Computed values

[r2SCAN+rVV10] TaMoS3Te in P3m1, ε_biax = +2% in the (0001) plane (remark: doubtful: a missing or small moment may come from starting with too little spin, or none): density of states N(E) averaged over approximately E_F ± 0.2 eV = 0.555 states/eV per atom, largest atomic spin magnetic moment = 0.000 μ_B
[HSE12] PbSi3CGe3 in R3m: density of states N(E) averaged over approximately E_F ± 0.2 eV = 0.022 states/eV per atom
[GGA-PBEsol] Y2N in R-3m: density of states N(E) averaged over approximately E_F ± 0.2 eV = 0.890 states/eV per atom, Fermi velocity averaged over the Fermi surface = 2.750 10⁵ m/s
[HSE] Hf3Pb in Pm-3m: density of states N(E) averaged over approximately E_F ± 0.2 eV = 0.630 states/eV per atom, Fermi velocity averaged over the Fermi surface = 3.971 10⁵ m/s
[GGA-PBEsol] Zn2LaSi2 in P4/mmm, in the unit cell of Mg2LaSi2: density of states N(E) averaged over approximately E_F ± 0.2 eV = 0.324 states/eV per atom, direction-averaged ω_p = 4.632 eV, free-carrier plasma energy in the ab plane = 4.670 eV, c-axis Drude plasma frequency = 4.554 eV, (ρλ)_avg over directions = 17.36 10⁻¹⁶ Ω m², ρ_0λ within the basal plane = 16.87 10⁻¹⁶ Ω m²
[GGA-PBEsol] CoAgSn2 in P-3m1: density of states N(E) averaged over approximately E_F ± 0.2 eV = 0.648 states/eV per atom, Fermi velocity averaged over the Fermi surface = 5.345 10⁵ m/s, polycrystalline shear modulus in the Voigt-Reuss-Hill approximation = 38.78 GPa, VRH-averaged elastic modulus E = 103.1 GPa, elastic modulus C11 = 142.0 GPa, elastic modulus C12 = 81.83 GPa
[GGA-PBEsol] Y2Ru2Zn in Immm, shear strain of +2.4% between the [010] and [100] directions: density of states N(E) averaged over approximately E_F ± 0.2 eV = 0.845 states/eV per atom, energy difference ΔE with respect to the unstrained lattice = 1.533 meV atom⁻¹, shear stress component = 1.081 GPa
[HSE] Au2Ag2SnSb in I4mm: density of states N(E) averaged over approximately E_F ± 0.2 eV = 0.298 states/eV per atom
[r²SCAN] CoPd3 in P4/mmm, +2% biaxial strain in the (001) plane: density of states N(E) averaged over approximately E_F ± 0.2 eV = 0.985 states/eV per atom, Fermi velocity averaged over the Fermi surface = 3.550 10⁵ m/s, spin polarization near the Fermi level = -66.72 %, largest atomic spin magnetic moment = 2.268 μ_B, average in-plane normal stress (+ tensile, − compressive) = 3.474 GPa; vs measured: unstrained CoPd3 (phase not stated): ordered moment 2 μB (for Co, neutron diffraction)
[GGA-PBEsol] Co2Si2Ge in P-3m1: density of states N(E) averaged over approximately E_F ± 0.2 eV = 0.344 states/eV per atom, polycrystalline shear modulus in the Voigt-Reuss-Hill approximation = 71.30 GPa, VRH-averaged elastic modulus E = 189.7 GPa, elastic modulus C11 = 262.2 GPa, elastic modulus C12 = 137.4 GPa, elastic modulus C13 = 143.9 GPa
[DFT-LDA] Hf2CAl in R3m: density of states N(E) averaged over approximately E_F ± 0.2 eV = 0.300 states/eV per atom, Fermi velocity averaged over the Fermi surface = 5.218 10⁵ m/s
[DFT-LDA] MgSb2 in Immm: density of states N(E) averaged over approximately E_F ± 0.2 eV = 0.389 states/eV per atom
[vdW-DF3-opt2] Au3Cu in I4/mmm, ε_biax = +2.4% in the (100) plane: density of states N(E) averaged over approximately E_F ± 0.2 eV = 0.271 states/eV per atom, Fermi velocity averaged over the Fermi surface = 11.38 10⁵ m/s, energy difference ΔE with respect to the unstrained lattice = 0.955 meV atom⁻¹, average in-plane normal stress (+ tensile, − compressive) = 0.490 GPa
[optB88-vdW] NiAgIn in F-43m: density of states N(E) averaged over approximately E_F ± 0.2 eV = 0.535 states/eV per atom, Fermi velocity averaged over the Fermi surface = 7.142 10⁵ m/s
[GGA-PBEsol] A15 triniobium germanide, uniaxial [001] strain of -1.5%: density of states N(E) averaged over approximately E_F ± 0.2 eV = 1.329 states/eV per atom, energy difference ΔE with respect to the unstrained lattice = 1.393 meV atom⁻¹, σ (uniaxial, tension positive) = -3.397 GPa
[DFT-LDA] Mg5InZn in P4/mmm (remark: doubtful: the k-mesh, or the interpolation on it, may be too coarse): density of states N(E) averaged over approximately E_F ± 0.2 eV = 0.415 states/eV per atom